formula; symmetry; theory; volume [Å³ per atom]
Ga5As3Te3; Cm; DFT (PBE); 27.4